First-principles data

Task: estimate the PBE0 result for an interstitial F atom next to a missing In atom in cubic In$_{2}$O$_{3}$ (remark: v_In–F_i(-2) can rearrange into a lower defect; the host may rearrange around v_In–F_i(-2); v_In–F_i(-4) may not be converged; v_In–F_i can rearrange into a lower defect; at or just beyond a band edge in HSE06).
Answer: (2-/4-) transition level above the valence band 3.06 eV and (2-/4-) transition level below the conduction band 0.24 eV

Task: estimate the HSE06 result for interstitial H in K2LiGaF6 (space group Fm-3m).
Answer: (1+/1-) transition level above the valence band 6.52 eV and (1+/1-) transition level below the conduction band 2.51 eV

Q: What does HSE06 give for Pd on Hf's site in HfO2 (space group Pca21)?
A: The (1-/2-) double acceptor level above the valence band is 2.77 eV, the (1-/2-) double acceptor level below the conduction band is 3.31 eV, the (2-/3-) triple acceptor level above the valence band is 3.82 eV, the (2-/3-) triple acceptor level below the conduction band is 2.26 eV, the (3-/4-) transition level above the valence band is 4.45 eV and the (3-/4-) transition level below the conduction band is 1.63 eV.

Task: estimate the HSE06 result for substitutional C on the N site in Mo$_{2}$N$_{7}$Sr$_{5}$ (space group P-1) (on the 2i (0.03, 0.55, 0.82) site).
Answer: (1+/0) donor level above the valence band 0.20 eV, (1+/0) donor level below the conduction band 1.88 eV, (0/1-) acceptor level above the valence band 1.02 eV and (0/1-) acceptor level below the conduction band 1.07 eV

Task: estimate the HSE06 result for a missing P atom in chalcopyrite In$_{0.5}$Ga$_{0.5}$P (remark: further charges may be stable).
Answer: (3+/1+) transition level above the valence band 0.08 eV, (3+/1+) transition level below the conduction band 1.89 eV, (1+/1-) transition level above the valence band 1.41 eV, (1+/1-) transition level below the conduction band 0.56 eV, (1-/2-) double acceptor level above the valence band 1.88 eV and (1-/2-) double acceptor level below the conduction band 0.09 eV

Q: What does HSE06 give for a missing O atom in BiCuO$_{8}$W$_{2}$ (space group P-1) (on the 2i (0.5, 0.73, 0.92) site)?
A: The (2+/1+) double donor level above the valence band is 0.99 eV, the (2+/1+) double donor level below the conduction band is 1.36 eV, the (1+/0) donor level above the valence band is 1.15 eV, the (1+/0) donor level below the conduction band is 1.20 eV, the (0/1-) acceptor level above the valence band is 1.33 eV and the (0/1-) acceptor level below the conduction band is 1.02 eV.

Q: What does DD-RSH-CAM give for substitutional In on the Cd site in ordered Mg$_{0.25}$Cd$_{0.75}$Se (space group P-43m)?
A: The (1+/0) donor level above the valence band is 2.61 eV and the (1+/0) donor level below the conduction band is 0.03 eV.

Q: What does HSE06 give for substitutional F on the S site in CuLa$_{3}$O$_{2}$S$_{3}$ (space group Pnma) (on the 4c site with fractional coordinates (0.09, 0.25, 0.43))?
A: The (1+/0) donor level above the valence band is 1.80 eV and the (1+/0) donor level below the conduction band is 0.03 eV.

Q: What does HSE06 give for substitutional Ge on the Sb site in half-Heusler PtSbSc?
A: The (0/1-) acceptor level above the valence band is 0.02 eV and the (0/1-) acceptor level below the conduction band is 0.92 eV.

Task: estimate the HSE06 result for interstitial Se in defect chalcopyrite Ga$_{2}$Se$_{4}$Zn (space group I-4).
Answer: (2+/0) transition level above the valence band 0.70 eV and (2+/0) transition level below the conduction band 1.82 eV

Task: estimate the r²SCAN with HSE06 band edges result for substitutional Mg on the Cu site in CuGaSSe (space group I2$_{1}$2$_{1}$2$_{1}$).
Answer: (1+/0) donor level above the valence band 1.72 eV and (1+/0) donor level below the conduction band 0.02 eV

Task: estimate the HSE06 result for substitutional Sn on the In site in Al$_{2}$As$_{3}$In (space group Cc).
Answer: (1+/0) donor level above the valence band 1.84 eV, (1+/0) donor level below the conduction band 0.20 eV, (0/1-) acceptor level above the valence band 2.01 eV and (0/1-) acceptor level below the conduction band 0.03 eV